According to r²SCAN (VASP), O-covered Fe(110) under a strain of +7% has an O adsorption energy at 1/4 ML coverage of -3.67 eV, an adsorption energy of oxygen on increasing the coverage from 1/4 to 1/2 ML of -2.72 eV, an adsorption energy of oxygen on increasing the coverage from 1/2 to 1 ML of -1.68 eV and a ν(O–surface) at 1/4 ML coverage of 461 cm⁻¹. At the HSE06 (VASP, unrelaxed) level, Sb substituting for Si in plane 5 (site 4, 4 Si neighbors) at the a-Ti0.50Si0.50/Si interface, sample 14 shows a ΔE_seg (bulk reference) of -0.522 eV and an n-SBH change of -0.915 eV. At the PET-MAD (a learned potential) level, Mo Σ9(221) GB + O_i (site 1) + C_i (site 3) + C_Mo (tight site) shows a segregation energy normalized by the number of defects of -1.55 eV and a grain-boundary free volume of 0.561 Å. At the PET-MAD (a learned potential) level, Al hopping along Si²⁺-O-Si⁴⁺ at a Si(001)/SiO2 interface, model B (across 21: Si-O-Si 150°) at -1.2% strain shows a total-energy change for the migration step of 0.773 eV and an energy barrier for the hop of 1.06 eV.